Q: What does scalar-relativistic r2SCAN give for an isolated pair of neutral Ar and Mn atoms (lowest electronic state found, the interaction energy over the bare nuclei's repulsion) (remark: not checked against measurements)?
A: The screening function (1.1 Å apart) is 0.00827, the screening function (1.2 Å apart) is 0.00614, the screening function (1.3 Å apart) is 0.00457, the screening function (1.4 Å apart) is 0.00341, the screening function (1.5 Å apart) is 0.00257 and the screening function (1.6 Å apart) is 0.00188.

Q: What does scalar-relativistic r2SCAN give for a free pair of neutral lithium and krypton atoms (lowest-lying state found, rV(r)/(Z_1Z_2) in atomic units) (remark: not checked against measurements)?
A: The screening function (1.4 Å apart) is 0.00730, the screening function (1.5 Å apart) is 0.00537, the screening function (1.6 Å apart) is 0.00393, the screening function (1.8 Å apart) is 0.00208, the screening function (2 Å apart) is 0.00112 and the screening function (2.2 Å apart) is 0.000637.

Task: estimate the scalar-relativistic r2SCAN result for a free pair of neutral fluorine and calcium atoms (lowest-lying state found, rV(r)/(Z_1Z_2) in atomic units) (remark: not checked against measurements).
Answer: screening function (0.125 Å apart) 0.442, screening function (0.15 Å apart) 0.389, screening function (0.2 Å apart) 0.303, screening function (0.25 Å apart) 0.237, screening function (0.3 Å apart) 0.189 and screening function (0.35 Å apart) 0.155

Task: estimate the scalar-relativistic r2SCAN result for a free pair of neutral technetium and gold atoms (lowest-lying state found, rV(r)/(Z_1Z_2) in atomic units) (remark: not checked against measurements).
Answer: screening function (0.4 Å apart) 0.0632, screening function (0.45 Å apart) 0.0495, screening function (0.5 Å apart) 0.0391, screening function (0.6 Å apart) 0.0256, screening function (0.7 Å apart) 0.0173 and screening function (0.8 Å apart) 0.0116

Task: estimate the scalar-relativistic r2SCAN result for a free pair of neutral niobium and gold atoms (lowest-lying state found, rV(r)/(Z_1Z_2) in atomic units) (remark: not checked against measurements).
Answer: screening function (0.8 Å apart) 0.0119, screening function (0.9 Å apart) 0.00804, screening function (1 Å apart) 0.00547, screening function (1.1 Å apart) 0.00374, screening function (1.2 Å apart) 0.00257 and screening function (1.3 Å apart) 0.00177

Q: What does scalar-relativistic r2SCAN give for an isolated pair of neutral B and N atoms (lowest electronic state found, the interaction energy over the bare nuclei's repulsion) (remark: not checked against measurements)?
A: The screening function (0.25 Å apart) is 0.280, the screening function (0.3 Å apart) is 0.224, the screening function (0.35 Å apart) is 0.182, the screening function (0.4 Å apart) is 0.152, the screening function (0.45 Å apart) is 0.128 and the screening function (0.5 Å apart) is 0.110.

Task: estimate the scalar-relativistic r2SCAN result for a free pair of neutral potassium and cobalt atoms (lowest-lying state found, rV(r)/(Z_1Z_2) in atomic units) (remark: not checked against measurements; r2SCAN's free Co atom has a configuration that isn't the lowest in CCSD(T)).
Answer: screening function (0.8 Å apart) 0.0178, screening function (0.9 Å apart) 0.0120, screening function (1 Å apart) 0.00832, screening function (1.1 Å apart) 0.00577, screening function (1.2 Å apart) 0.00394 and screening function (1.3 Å apart) 0.00265

Q: What does scalar-relativistic r2SCAN give for a free pair of neutral boron and scandium atoms (lowest-lying state found, rV(r)/(Z_1Z_2) in atomic units) (remark: not checked against measurements)?
A: The screening function (1.4 Å apart) is 0.00174, the screening function (1.5 Å apart) is 0.000524, the screening function (1.6 Å apart) is -0.000367 and the screening function (1.8 Å apart) is -0.00228.